Simulation summary

polar orthorhombic Hf0.5Zr0.5O2 (space group 29) with cation-site La at 6.25% and compensating O vacancies on 1.56% of the O sublattice, ε = +1% (biaxial), (111) film, Hf15Zr15La2O63 SQS supercell, uniform P reversal along the tetragonal-mediated path / r2SCAN+rVV10 (remark: the tetragonal structure is no minimum here, so the path may pass by others) / volume per cation site at the transition state: 34.41 Å^3 / calculated electronic band gap (at the transition state): 3.82 eV
TiO2 in the rutile structure with Hf occupying 4 of the Ti sites in 8 formula units, one special quasirandom structure, stress-free, monoclinic Cm, axes of the ideal rutile cell ordered a ≤ b / GGA-PBEsol (remark: not checked against measurements; the cell is polar, so this may be a frozen ferroelectric's response; undoped rutile TiO2 comes out much too soft; includes local shifts around the defects) / ionic polarisation using formal charges: 9.5 μC cm⁻²